Ruddlesden-Popper SrLa2Al2O7 (I4/mmm), F on O's site, site 2b at 0 0 0.5; HSE06 (remark: further charges may be stable); E(0/+1) - E_VBM: 4.35 eV; E_CBM - E(0/+1): 0.02 eV